formula	symmetry	functional	computed electronic band gap Eg with SOC included [eV]
monoclinic Ag5Sn	C2/m	r2SCAN	0.00